W-terminated WC(0001), bare, reaction HfCp(NMe2)3 → Hf(NMe2)3* + C5H5* (HfCp(NMe2)3 = (cyclopentadienyl)tris(dimethylamido)hafnium), supercell area of 0.88 nm² by r2SCAN+rVV10 (remark: crowded by its periodic images) → Hf-C distance at the transition state (a bond that the reaction breaks, shortest of 5) 2.95 Å, Hf-C distance at the transition state (a bond that the reaction breaks, longest of 5) 5.08 Å, lower bound on the transition state's imaginary frequency 42 cm-1